orthorhombic Ni-Al compound Ni5Al3 [#65], -3% biaxial strain in the (001) plane / PET-OMat-S (machine-learned potential) / E(ε) − E(0): 19.55 meV/atom / average in-plane stress (tensile positive): -9.462 GPa
tetragonal ordered InSb0.6As0.4 [#119], -0.75% biaxial strain in the (001) plane / PBE (remark: doubtful) / E(ε) − E(0): 0.702 meV/atom
MgZn5O6 [P3m1], +0.8% biaxial strain in the (10-10) plane / rigid-ion Morse (force field) / E(ε) − E(0): 0.701 meV/atom / average in-plane stress (tensile positive): 1.212 GPa
monoclinic PdCrO2 (palladium chromium oxide) [#12], +1.5% uniaxial strain along [010] / PET-OMat-S (machine-learned potential) (remark: doubtful: it relaxed to a cell whose proportions differ from the given one's by over 8%) / E(ε) − E(0): 1.471 meV/atom / σ (uniaxial, tension positive): 2.633 GPa
orthorhombic Fe-Rh-Pt-Al compound FeRhPtAl [#47], +2% uniaxial strain along [010] / PET-OMat-S (machine-learned potential) / E(ε) − E(0): 2.906 meV/atom / σ (uniaxial, tension positive): 3.365 GPa
Na3AgO [Pm-3m], -2.4% biaxial strain in the (001) plane / r2SCAN / E(ε) − E(0): 5.684 meV/atom / average in-plane stress (tensile positive): -2.099 GPa
tetragonal K2Na2OI2 [#139], +1.8% shear strain between [100] and [001] / r2SCAN+rVV10 / E(ε) − E(0): 0.191 meV/atom / tangential stress: 0.113 GPa
C, atomically thin sheet, +1.5% biaxial strain in its plane / PBE / E(ε) − E(0): 14.73 meV/atom / average in-plane stress (tensile positive): 5.761 N/m
trigonal TaW3S6Te2 [#156], +1.5% uniaxial strain along [1-100], other dimensions held / PBE+D3(BJ) / E(ε) − E(0): 2.091 meV/atom / σ (uniaxial, tension positive): 1.929 GPa
cubic MgIr2O4 (magnesium iridium oxide) [#227], +1% biaxial strain in the (001) plane / PBEsol / E(ε) − E(0): 1.134 meV/atom / average in-plane stress (tensile positive): 1.667 GPa
tetragonal ordered BaTi0.5Zr0.5O3 [#123], +1% uniaxial strain along [100] / r2SCAN / E(ε) − E(0): 1.161 meV/atom / σ (uniaxial, tension positive): 2.679 GPa
Ga3AlAs4 [I-42m], +1.5% biaxial strain in the (100) plane / rev-vdW-DF2 / E(ε) − E(0): 3.107 meV/atom / average in-plane stress (tensile positive): 1.478 GPa